First-principles data

compound & space group & system & method & remark & result & experiment \\
\hline
cubic BaF2 & - & Cs substituting for Ba (Cs_Ba), 25% Cs substitution & BLYP & - & net spin magnetisation per cell 1 Bohr magnetons; largest local spin magnetic moment μ_spin 0.119 Bohr magnetons & - \\
SnO2 & P-3m1 & sheet, 1 layer & HSE06@PBE & - & electron affinity (EA) 5.5 eV & SnO2 (P42/mnm): electron affinity 4.8 eV \\
BiSbSTe2 & - & Pb substituting for Bi in a sheet, 1 in 4 & hybrid DFT (HSE06) & - & calculated max. energy gap near EF 0.934 eV; calculated HOMO-LUMO gap 0.000 eV & - \\
GaAlP2 & R3m & - & PET-OMAD-S (machine-learned potential) & - & bulk modulus B 81 GPa & - \\
Nb3AsP2 & Cm & - & DFT (PBEsol) & - & lattice parameter along the a axis 15.21 Å; b lattice parameter 3.357 Å; c 10.10 Å; lattice angle β of the conventional cell 131.5 ° & - \\
Al2PAs (11-20) surface & R3m & film 5.9 angstroms in thickness & HSE06@PBE & - & ionization energy 5.9 eV & - \\
Si3C5 & P-43m & N substituting for Si (N_Si), 1-in-12 replacement & DFT (PBE) & - & lattice parameter along the a axis 4.162 Å; ⟨d⟩ from the doped site to its 4 NNs 1.640 Å; volume change per atom -3.219 % & - \\
Ni2Cu & I4/mmm & - & DFT (PBEsol) & - & total magnetic moment per atom 0.3 μB per atom & - \\
O'3-NaNiO2 & C2/m & - & DFT (LDA) & - & total magnetic moment per atom 0.2 μB per atom & - \\
GaGe2SbTe5 & P3m1 & neutral Sb-on-Ge antisite (site 1 of 2), 36-atom cell & rVV10 & - & density of states within about 0.4 eV of the Fermi energy 0.359 states/eV per atom & - \\
Hf2TaNbC4 (110) surface & P4/mmm & film 11.4 angstroms in thickness & DFT (LDA) & doubtful & density of states within about 0.2 eV of the Fermi energy 0.295 states/eV per atom & - \\
CrB-type NiB & - & neutral N interstitial (N_i), 24-atom host supercell, B-rich regime & rev-vdW-DF2 & doubtful: it includes the strain energy of another functional's geometry & defect formation energy 4.3 eV & - \\